Computed values

r2SCAN+rVV10 gives triclinic C15H16N2 in P-1 an average Bader charge of C of 0.11 e, an average Bader charge of H of 0.07 e and an average Bader charge of N of -1.36 e.